Calculated properties

* free pair of neutral scandium and xenon atoms, lowest electronic state identified: scalar-relativistic r2SCAN excitation energy from the lowest to the next electron configuration found at 2.2 Å 0.01 eV, excitation energy from the lowest to the next electron configuration found at 2.4 Å 0.05 eV, excitation energy from the lowest to the next electron configuration found at 2.6 Å 0.07 eV, excitation energy from the lowest to the next electron configuration found at 2.8 Å 0.08 eV, excitation energy from the lowest to the next electron configuration found at 3 Å 0.09 eV, excitation energy from the lowest to the next electron configuration found at 3.25 Å 0.09 eV
* Ru(0001), with a quarter layer of O in hcp hollows (2×2), surface Ru atom (bonded to 9 Ru, and to S of the adsorbate; 1.2 Å below the adsorbate-free surface's top heavy atom) beside intact adsorbed H2S, coverage 0.99 per nm²: RPBE ΔSCF on r2SCAN+rVV10 geometries Ru 3d5/2 BE (vs. E_F, one-point calibration to experiment) 279.68 eV, Ru 3d5/2 binding energy shift relative to the substrate peak -0.32 eV